First-principles data

Within DFT-HSE06, monoclinic SnSrCs2GeS4 (No. 8) is found to have a calculated band-gap energy of 1.56 eV.

Within PET-OMat-S (machine-learned potential), monoclinic Y4Sb3Bi (No. 13) is found to have a Voigt–Reuss–Hill shear modulus of 29.73 GPa, a Young's modulus E in the Hill approximation of 75.70 GPa, a max. Γ phonon freq. (computed cell) of 168.3 cm-1, a total energy with respect to the I4/mmm-ordered phase of -1.516 meV atom⁻¹, a VRH Poisson's ratio of 0.273 and an aggregate compressional wave velocity V_P of 3.871 km/s.

hexagonal InB2As3 (No. 176) was studied in r2SCAN+rVV10, where its atomic volume equals 21.1 Å3/atom.

Within DFT-r2SCAN, orthorhombic TiLa2GeO7 (No. 36) ([001], [100] shear strain component = +4.5%) is found to have a calculated direct band gap of 3.038 eV.